First-principles data

## GaN, point defect Ir_i, total spin moment of 0 μB in the +1 charge state and 1 μB in the 0 charge state
HISS results
remark: a lower electronic state was found; such values missed their lab check
vertical luminescence energy for conduction-band electron capture, initial defect charge +1: 0.50 eV
optical ionization energy (vertical) for electron detrapping from charge 0: 2.93 eV
vertical optical emission energy, defect to valence band, charge 0 before capture: 1.12 eV
vertical hole photoionization energy of the defect in charge state +1: 3.55 eV

## W (110), bare, reaction Hf(OtBu)4 → C16H35HfO4* + H* (by C-H scission; Hf(OtBu)4 = tetrakis(tert-butoxo)hafnium) at a full inhibitor layer of bis(dimethylamino)dimethylsilane (bound by SiMe2(NMe2)2 → SiC4H12N* + C2H6N*; 1.3 per nm²), in-plane cell area 1.48 nm², pressure of the gas 10 Pa
transition-state theory on rev-vdW-DF2//r²SCAN+rVV10 results
remark: not checked against measurements; the inhibitors move aside, over an unknown barrier; with estimated vibrations
Arrhenius parameter E_a for the rate constant from the adsorbed state at 250 °C: 1.41 eV
log10(k/s⁻¹) from the adsorbed state at 250 °C: -3.8
log10 k_r (reverse reaction, k_r in s⁻¹) at 250 °C: 6.6
base-10 logarithm of the reactive sticking coefficient, 250 °C: -18.4

## yttrium ad-atom on a free-standing single sheet of hexagonal BN
dielectric-dependent range-separated hybrid r²SCAN results
remark: the conduction band edge is a weakly bound state; such values missed their lab check
transition level ε(1+/2+) measured down from the CBM: 7.16 eV
transition level ε(0/1+) measured down from the CBM: 3.73 eV

## amorphous organosilicate dielectric (SiCOH) with a CH2 bridge fraction of 0.25 (model composition Si32C16O48H32), one Ne atom, most favorable site in one cell, center to nearest glass atom 2.56 Å before insertion, shortest contact after insertion 2.60 Å for Ne–H, no thermal motion
r²SCAN+rVV10 results
remark: the glass is a bond-switching model
Bader atomic charge Q(Ne): -0.02 e
displacement of the most displaced atom of the amorphous host: 0.06 Å
deformation energy of the glass: 0.00 eV

## monoclinic HfO2 (P21/c, No. 14), point defect Ni_i
DFT-HSE06 results
d_min(Ni–O), q = +3: 1.82 Å
d_min(Ni–O), q = +2: 1.85 Å
d_min(Ni–O), q = +1: 1.98 Å
d_min(Ni–O), q = 0: 1.87 Å

## C2H4 adsorbed on δ-Ni2Si(100) (b < a < c setting) with Ni termination
detailed balance with unit sticking on optB88-vdW//rev-vdW-DF2 results
remark: the same calculation in rev-vdW-DF2 missed its lab check on binding energies
log10 k_des (s⁻¹) at 200 °C: 2.7
log10 k_des (s⁻¹) at 300 °C: 4.9
log10 k_des (s⁻¹) at 400 °C: 6.5

## Cu_3 on clean α-Al2O3(0001), putative global minimum, unreacted with the surface
r²SCAN+rVV10 results
remark: this method missed its lab check; the flat form isn't level
island binding energy per atom with respect to well-separated adatoms (> 0 if bound): 1.03 eV
adatom detachment energy (one atom, final state an isolated adatom): 1.18 eV
energy per atom relative to the bulk metal: 1.70 eV
cluster binding energy per atom with respect to atoms in vacuum (> 0 if bound): 2.44 eV

## InGaZnO4 (P2/m, No. 10), H_i–v_In pair, Ga and Zn ordered in rows, charge -1, spin 1/2, on the In site with 6 O at a mean 2.19 Å, about Cs symmetry, nucleus: In with 6 O at 2.10 to 2.27 Å, 2.23 Å from the atom with the most spin, mean of 2 alike
DD-PBE0 on HSE06 geometries results
remark: the isotropic part lacks core polarization
isotropic hyperfine coupling constant a_iso for ¹¹⁵In: -75.9 MHz
¹¹⁵In dipolar hyperfine coupling T (A∥ = A_iso + 2T): -2.12 MHz

## a-InGaZnO (In:Ga:Zn = 2:1:1), O atom (neighbours Ga at 1.87 Å (which has 5 O), In at 2.09 Å (4 O), In at 2.19 Å (5 O); 1.52 Å from the defect) at an O vacancy (charge +2; the missing O was bonded to 2 In, 1 Ga and 1 Zn; nearest metals In at 2.1 Å, Zn at 2.4 Å, Ga at 2.4 Å, In at 2.7 Å and In at 3.5 Å), convolved with a 1 eV broadening function, energies calibrated on the observed peak of ZnO
r²SCAN with a full core hole results
remark: such values missed their lab check; a learned potential made the glass; the structure isn't a minimum in HSE06
O K-edge onset energy (σ = 0.25 Mb): 531.75 eV
E_centroid (O K-edge XAS, 528–548 eV): 538.63 eV
X-ray absorption peak energy E_p (O K edge, 1st of 4 peaks): 533.8 eV
absorption peak position E_peak at the O K edge (peak 2 of 4): 537.1 eV
hν at O K-edge XAS peak 3 of 4: 539.2 eV
oxygen K-edge absorption peak energy (4th of 4 peaks): 544.3 eV

## initially adsorbate-free β-Ga2O3(010) surface in a rearranged configuration, at an adsorbed HCl loading of 10.2/nm², 1.37 nm² supercell
RPBE//r²SCAN+rVV10 results
remark: a rebuilt layer, which a real surface needn't reach
change in vacuum level on surface modification, aligned to the potential in the slab interior: 0.11 eV

## atomic C adsorbed on Ru(10-15) precovered with 8.9 CO per nm², 1.35 nm² cell
r²SCAN+rVV10//rev-vdW-DF2 results
remark: the same calculation in rev-vdW-DF2 missed its lab check on clean surfaces; the search may have missed a lower arrangement of the layer
ΔE_f [CH4(g)/H2(g) reference]: 1.07 eV
ΔE_ads relative to the clean surface (positive = weaker adsorption): -0.02 eV

## Co-decorated Σ5(001) twist GB in fcc-Rh, taking the place of rhodium atoms, 1.38 solute atoms per square nanometre
r²SCAN + Landauer transport results
remark: this method missed its lab check on pure metals' clean boundaries; what a magnetic solute adds depends strongly on the functional; may not be converged
solute-induced increase in specific grain boundary resistance: 0.034 fΩ m²
areal resistance: 0.432 fΩ m²
electron reflection coefficient R (mean): 50.7 %
conductance per area from the Landauer formula: 1.173 ×10¹⁵ S/m²

## Ir (Fm-3m), free-standing 0.57 nm diameter [111] nanowire, 12 atoms per repeat, 300 K, current along the wire
DFT-r2SCAN results
remark: not checked against measurements; magnetic here, unlike the bulk, perhaps spuriously; functionals differ widely on its moments
ballistic conductance for a Fermi level shift of -0.2 eV: 1.03 G₀
ballistic conductance for a Fermi level shift of -0.1 eV: 1.23 G₀
ballistic conductance for a Fermi level shift of +0.1 eV: 3.02 G₀
ballistic conductance for a Fermi level shift of +0.2 eV: 2.97 G₀

## reaction 4/3 Al(N(CH3)2)3(g) + 1/2 [RhCl(CO)2]2(g) → RhAl(s) + 1/3 AlCl3(g) + 4 CH3NCH2(g) + 2 CO(g) + 2 H2(g)
ωB97M(2) with measured sublimation enthalpies and rev-vdW-DF2's formation energy of the solid results
remark: the same calculation in ωB97M-V missed its lab check
change in enthalpy on reaction, ΔH, at 298 K: 3.54 eV

## aqueous conversion of [In(NH3)(OH)(H2O)4]²⁺ (octahedral, singlet) to [In(NH3)(OH)(H2O)5]²⁺ (pentagonal bipyramidal, singlet), balanced with H2O(l)
LC-ωPBE-D3(BJ)/SMD//B3LYP-D4 with no outer waters results
remark: not checked against measurements
standard Gibbs energy change at 25 °C: 19.3 kJ/mol

## wurtzite AlN containing 33.3 at.% scandium relative to total cations, (0001)-oriented film at -3% epitaxial strain, biaxial, one Al32Sc16N48 special quasirandom structure, uniform switching through the hexagonal layered (h-BN-type) phase
DFT-r2SCAN results
remark: the same calculation in r2SCAN+rVV10 missed its lab check; real films switch at far lower fields
intrinsic E_c from the steepest slope of the path (forward): 36.5 MV/cm
intrinsic switching field from the maximum slope of the energy path, backward: 36.5 MV/cm

## gaseous GaPh, name: phenylgallium
ωB97M-V//ωB97X-D3(BJ) results
remark: not checked against measurements
adiabatic ionisation potential (AIP): 7.66 eV

## the reaction Mo(PF)F* → MoF* + PF* on Mo(110)
RPBE//rev-vdW-DF2 results
remark: this method puts whole depositions too far uphill
reaction energy relative to isolated adsorbed species, without coadsorbate interactions: -0.05 eV

## Ruddlesden-Popper Sr2TiO4, (001) film at -1% biaxial strain, space group I4/mmm, the ideal Ruddlesden-Popper cell's axes a ≤ b
PBEsol on r²SCAN+rVV10 geometries results
remark: not checked against measurements
mean Born dynamical charge of strontium in the a direction: 2.39 e
average Born effective charge of Sr along the b axis: 2.39 e
mean Born effective charge Z*_cc of Sr: 2.70 e
mean Born dynamical charge of titanium in the a direction: 7.14 e
average Born effective charge of Ti along the b axis: 7.14 e
mean Born effective charge Z*_cc of Ti: 5.04 e

## NiSi2(210) slab (Fm-3m, No. 225), outer planes as cut: Ni/Si2/Ni/Si2 at depths of 0.0/0.6/1.2/1.8 Å
rev-vdW-DF2 results
remark: not checked against measurements
workfunction: 4.7 eV
lab value: NiSi2 (Fm-3m): work function = 5.03 eV

## diamond cubic Si (Fd-3m), S on Si's site next to interstitial Ni, net spin 1 μB at charge +1 and 0 μB at charge 0, in a metastable form at charge +1
DFT-HSE06 results
remark: it has rearranged away from the named sites; from an extrapolated curve; such barriers missed their lab check, and real ones can be far lower
hole capture barrier E_b (classical, CCD, initial charge state q = 0): 0.19 eV

## otherwise adsorbate-free β2(2×4) GaAs(001), reaction Cl* + H* → HCl(g) (recombinative desorption) at a threefold atom at the trench's edge and the dimer atom that it bears (Ga-Cl and As-H), 2.55 nm² supercell
rev-vdW-DF2//r²SCAN+rVV10 results
remark: r2SCAN+rVV10 missed its lab check on barriers
ΔE‡: 1.12 eV
ΔE‡_rev (adsorbed products): 0.20 eV
maximum uphill energy along the full pathway through desorption, from any state to any later one: 1.18 eV

## Σ59 (3 3 10)[1-10] symmetric tilt grain boundary in bcc Nb
DFT-PBEsol results
remark: the same calculation in r2SCAN missed its lab check; may depend on the cell's size
grain-boundary energy, γ_GB: 1.344 J/m2

## wurtzite GaN with Zn on 18.8% of the cation sites and compensating vacancies on 6.25% of the N sites, stress-free, one quasi-random Ga39Zn9N45 cell, uniform polarization reversal through the layered hexagonal structure
HSE06 on r²SCAN+rVV10 geometries results
remark: not checked against measurements
ferroelectric switching energy barrier: 359.5 meV per formula unit